First-principles data

O in a subsurface interstitial site of stepped Ir(211), the most weakly bound atom of an adsorbed layer of 5.5 O atoms/nm² (4 per cell), with the others left on the surface, most stable site up to 2.15 Å deep
functional: r²SCAN+rVV10 on rescaled rev-vdW-DF2 geometries
remark: the same calculation in rev-vdW-DF2 missed its lab check on pure metals
energy relative to the adsorbed state O*: 2.08 eV

amorphous In-Zn oxide (In:Zn = 1:3), Zn atom (bonded to 3 O; 3.98 Å from the defect) at interstitial H (charge -1; as a hydroxyl; nearest metals Zn at 2.3 Å, Zn at 2.5 Å, Zn at 2.7 Å, In at 2.7 Å and In at 2.7 Å)
functional: r2SCAN
remark: not checked against measurements; a learned potential made the glass; it may ionize in a larger cell; metals trap two of the electrons, and in HSE06 such forms are almost never as stable as charge +1; without the cell's charged background, about 0.2 eV higher per unit of positive charge; with the core hole its sign may differ
Zn 1s binding energy shift in the initial-state approximation, relative to the Zn mean in the pristine film: 0.25 eV
initial-state contribution to the Zn 1s binding energy shift, referenced to the same atom with no defect present: -0.02 eV

H interstitial in amorphous In2O3, Fermi level at the conduction band minimum, against ½H2
functional: r2SCAN
remark: a learned potential made the glass; the activation energy is too high, to judge by measurements
standard deviation over samples of the lowest formation energy plus long-range migration barrier, charge +1: 0.08 eV

M-phase (P21/c) Hf0.5Zr0.5O2 (001) film with 6 layers of metal ions and vacuum on both sides, Hf and Zr in alternate planes, 2×1 cell, bare, doped with 1 N for O and 1 F for O per 53 Å² cell, dopants in the middle layers
functional: LDA on r²SCAN+rVV10 geometries
remark: not checked against measurements; its sign can depend on which middle layer the dopants took
change in vacuum level difference upon doping (initially higher-E_vac face minus initially lower-E_vac face): 0.38 eV

IrCl(CO)3 adsorbate on the IrAl(110) slab with mixed Al–Ir termination and a pre-existing Al adlayer of 3.9 atoms/nm², 1.02 nm² cell
functional: optB88-vdW//rev-vdW-DF2
remark: the same calculation in rev-vdW-DF2 missed its lab check on clean surfaces; an adsorbed state may be short-lived; it may split as it lands
E_ads (negative if bound): -3.00 eV

hydroxylated m-HfO2(001) at a bridging OH coverage of 7.6 nm⁻², N atom (in C12H29N3Ta; bonded to 2 C and Ta, and to Hf of the surface) of the adsorbed product of the step O-H* + Ta(NtBu)(NEt2)3 → O-Ta(NtBu)(NEt2)2* + HNEt2, coverage 0.95 per nm²
functional: r²SCAN ΔSCF on r²SCAN+rVV10 geometries
remark: not checked against measurements; the product may have lower forms
ΔBE N 1s (ref. N bonded to 2 C and Ta in gaseous Ta(NtBu)(NEt2)3): -0.08 eV
initial-state part of the N 1s shift (relative to N bonded to 2 C and Ta in gaseous Ta(NtBu)(NEt2)3): 0.86 eV
final-state (screening) part of the N 1s shift (relative to N bonded to 2 C and Ta in gaseous Ta(NtBu)(NEt2)3): -0.94 eV

a-InGaZnO (In:Ga:Zn = 1:1:2), Zn atom (with a share of the trapped electrons; neighbours O at 1.93, 1.95 and 1.98 Å; nearest metal Ga at 2.47 Å; 1.49 Å from the defect) at an O vacancy (charge 0; the missing O was bonded to 2 Ga and 1 Zn; nearest metals Zn at 1.5 Å, Ga at 1.8 Å, Ga at 2.1 Å, Zn at 3.1 Å and Zn at 3.3 Å)
functional: LAK on r²SCAN geometries
remark: such values missed their lab check; a learned potential made the glass; includes a lasting rearrangement of the glass; the sign means little, as η is near 1
nuclear quadrupole coupling constant C_Q of ⁶⁷Zn: 16.8 MHz
EFG tensor asymmetry: 0.81

Ni2Si (space group Pnma), free-standing 0.92 nm thick (010) film, 5 atomic layers
functional: PBEsol on rescaled r²SCAN geometries
remark: not checked against measurements
per-atom excess energy E_exc vs. bulk (0 K): 0.328 eV per atom
excess energy per unit nominal surface area at 0 K: 2.29 J m⁻²

polar orthorhombic (Pca21) ZrO2 with Ga on 12.5% of the cation sites and compensating vacancies on 3.12% of the O sites, clamped to the polar phase's (111) plane at +2% biaxial strain, in its own lowest orientation, one quasi-random Zr28Ga4O62 cell
functional: r²SCAN+rVV10
remark: the best-oriented polar phase is strongly distorted
effective coordination number of Ga: 4.9
mean bond length around Ga: 1.947 Å
effective coordination number of Zr: 6.2
mean bond length around Zr: 2.133 Å
effective coordination number of O: 3.1
mean bond length around O: 2.107 Å

amorphous In-Ga oxide (In:Ga = 1:5), O atom (bonded to 3 Ga; 2.61 Å from the defect) at interstitial H (charge -1; as H on metal; nearest metals Ga at 1.7 Å, Ga at 1.8 Å, Ga at 2.7 Å, Ga at 3.2 Å and Ga at 3.2 Å)
functional: r2SCAN
remark: not checked against measurements; a learned potential made the glass; usually not the lowest form at this charge; without the cell's charged background, about 0.2 eV higher per unit of positive charge; with the core hole its sign may differ
O 1s binding energy shift in the initial-state approximation, relative to the O mean in the pristine film: 0.81 eV
initial-state contribution to the O 1s binding energy shift, referenced to the same atom with no defect present: -0.05 eV

amorphous SiO2 with 4.1 OH per nm², C atom (in C16H41HfN4; bonded to 2 H, N and C; C-N 1.45 Å, C-C 1.52 Å; one of 5 alike) of reacted Hf(NEt2)4 (turned into C16H41HfN4 (with H from the slab, on O)), coverage 0.34 per nm²
functional: r²SCAN ΔSCF on r²SCAN+rVV10 geometries
remark: not checked against measurements; one small patch, and a learned potential made the glass; the surface is metastable, as it has a lower form; other products may be lower
core-level C 1s binding-energy shift (relative to C bonded to 2 H, N and C in gaseous Hf(NEt2)4, a mean over 8 such atoms): -0.05 eV
initial-state part of the C 1s shift (relative to C bonded to 2 H, N and C in gaseous Hf(NEt2)4, a mean over 8 such atoms): 0.35 eV
final-state (screening) part of the C 1s shift (relative to C bonded to 2 H, N and C in gaseous Hf(NEt2)4, a mean over 8 such atoms): -0.40 eV

pristine W(110), C atom (in CF; bonded to F, and to 4 W of the surface) of reacted CF3 (split into CF (on W) and 2 × F (on W)), coverage 0.88 per nm²
functional: PBEsol ΔSCF on r²SCAN+rVV10 geometries
remark: not checked against measurements; other products may be lower
XPS chemical shift of C 1s vs. C bonded to 4 H in CH4(g) (adsorbate-free surface work function added): -1.12 eV